DFT results

DFT-r2SCAN predicts that MnAuZn (space group P-62m) has a DOS at the Fermi level (SOC included) of 0.42 per eV per atom.

r²SCAN+rVV10 predicts that monoclinic CsTl2HgBr6 (space group Cm) has a DOS at the Fermi level (SOC included) of 0.17 per eV per atom.

r²SCAN+rVV10 predicts that tetragonal CaCuBi2 (space group P4/nmm) has a DOS at the Fermi level (SOC included) of 0.47 per eV per atom.

DFT-r2SCAN gives tetragonal BaNi2InSn (space group P4/nmm) a DOS at the Fermi level (SOC included) of 0.79 per eV per atom.

DFT-r2SCAN predicts that HfRhCu (space group Cmcm) has a DOS at the Fermi level (SOC included) of 0.61 per eV per atom and an E_coh (SOC) of 5.66 eV/atom.

DFT-r2SCAN predicts that Hf2ZrGaN (space group Cmcm) has a DOS at the Fermi level (SOC included) of 0.49 per eV per atom.

DFT-r2SCAN gives Sr2RhAu3Sn4 (space group P-4m2) a DOS at the Fermi level (SOC included) of 0.49 per eV per atom.

DFT-r2SCAN gives orthorhombic Hf2Ir5Sn (space group Pbam) a DOS at the Fermi level (SOC included) of 0.35 per eV per atom.

DFT-r2SCAN gives Sr4Pt3Cu (space group Pmm2) a DOS at the Fermi level (SOC included) of 0.30 per eV per atom.

DFT-r2SCAN predicts that orthorhombic AgAu2Zn (space group Imm2) has a DOS at the Fermi level (SOC included) of 0.29 per eV per atom.

DFT-r2SCAN gives orthorhombic Y3RhPt2InSn2 (space group Amm2) a DOS at the Fermi level (SOC included) of 0.45 per eV per atom.

DFT-r2SCAN predicts that orthorhombic MnIrZn4 (space group Cmcm) has a DOS at the Fermi level (SOC included) of 0.24 per eV per atom and an E_coh (SOC) of 2.82 eV/atom.